DFT results

When LiNaK2SSe (Pmm2, No. 25) is calculated with WC, the ΔEf is -1.1 eV atom⁻¹.
We ran r2SCAN+SOC on Nb3Ta3C4 (Amm2, No. 38) and found that its ΔEf is -0.3 eV atom⁻¹.
When La4Ga2SiGe5 (C2) is calculated with vdW-DF2 (remark: doubtful: it includes the strain energy of another functional's geometry), the ΔEf is -0.5 eV atom⁻¹.
We ran WC on Rb2NaZnF6 (Fm-3m) and found that its ΔEf is -2.4 eV atom⁻¹.